DFT results

r²SCAN ΔSCF on r²SCAN+rVV10 geometries run on amorphous HfO₂ surface with OH at an areal density of 6.7 nm⁻², surface O atom (bonded to H and Hf, and to Al of the adsorbate; level with the adsorbate-free surface's top heavy atom) beside the adsorbed product of the step O-H* + AlCl3 → O-AlCl2* + HCl, adsorbed at a surface density of 0.84 × 10¹⁴ per cm² (remark: its lab check passed, but had no case like this; one small patch, and a learned potential made the glass; the product may have lower forms) finished: O 1s core-level binding energy (CLBE, from the surface's pre-adsorption vacuum level, aligned to one measured peak) = 537.38 eV, O 1s core-level shift with respect to the substrate line = 3.03 eV, initial-state O 1s chemical shift referenced to the substrate signal = 1.41 eV, O 1s final-state shift vs. the substrate line = 1.62 eV